Formula & Space group & Case & Theory & Remark & Distance between the Ru-Al neighbours that the load stretches most (at 12.5% tensile strain) [Å] & Distance between the Ru-Al neighbours that the load stretches most (at 15% tensile strain) [Å] \\
\hline
AlRu & Pm-3m, no. 221 & tensile loading in the [110] direction, uniaxial stress state & r2SCAN & run without spin, though a magnetic state lies lower at the highest stress & 2.777 & 2.821 \\